DFT results

Compound; System; Functional; Remark; Result
α-cristobalite SiO2(101) with 4.9 single silanols per nm²; "O atom (in C4H10GaO3; bonded to O and C) of the adsorbed product of the step O-GaEt2* + O3 → O-GaEt(OOOEt)* (earlier: GaEt3 binds at O-H and loses Et as C2H6), coverage 0.61 per nm²"; HSE06 ΔSCF on r²SCAN+rVV10 geometries; "not checked against measurements; the product may have lower forms"; O 1s core-level shift with respect to O bound to another O in gaseous O3 -2.96 eV
clean Y2O3(111) (bixbyite, space group Ia-3); "O atom (in C2H5O; bonded to C, and to 2 Y of the surface) of reacted EtOH (split into C2H5O (on Y) and H (on O)), surface coverage 0.52 nm⁻²"; HSE06 ΔSCF on r²SCAN+rVV10 geometries; "not checked against measurements; other products may be lower"; O 1s core-level shift relative to O bonded to H and C in gaseous EtOH -3.35 eV
amorphous In-Ga-Zn oxide (In:Ga:Zn = 2:3:1); "O atom (of a hydroxyl; neighbours Ga at 1.90 Å (which has 4 O), In at 2.25 Å (6 O), Zn at 2.25 Å (5 O); H at 0.970 Å; 0.97 Å from the defect) at an O vacancy holding two H (charge +2; as one H on metal and a hydroxyl; the missing O was bonded to 1 In, 2 Ga and 1 Zn; nearest metals Ga at 1.8 Å, Ga at 2.3 Å, In at 2.4 Å, Zn at 2.8 Å and Ga at 3.4 Å)"; r²SCAN ΔSCF; "a learned potential made the glass; without the cell's charged background, about 0.2 eV higher per unit of positive charge"; oxygen 1s core-level binding energy minus its mean value in the film without defects 2.36 eV
metal-insulator-metal stack (monoclinic HfO2(010), W(110) electrodes, O excess of 5.6 atoms/nm²); "O atom (bonded to 1 W at 2.10 Å and 2 Hf at 2.13 to 2.17 Å; 2.5 Å from the defect's centre; 2.2 Å into the monoclinic HfO2(010) from the electrode's outer plane) at an O vacancy (3.9 Å into the monoclinic HfO2(010) from the electrode's outer plane) in a stack"; LAK ΔSCF on r²SCAN geometries; "atoms' shifts narrowly missed their lab check; one small model of the interface; includes a wider rearrangement of the stack"; ΔBE (O 1s, same atom, with defect minus without) -0.86 eV